Computed values

## Ag1 As1 Bi1 Li1 O6 [R3]
sX-LDA results
average electron effective mass: 0.39 m_e

## half-Heusler TaCoSn
LDA results
average electron effective mass: 1.20 m_e

## O4 Pt1 Si1 [Cmmm]
r2SCAN results
average electron effective mass: 0.35 m_e

## As1 Ca1 Mg1 Sb1 Sr1 [Cmc2<sub>1</sub>]
r2SCAN results
average electron effective mass: 0.32 m_e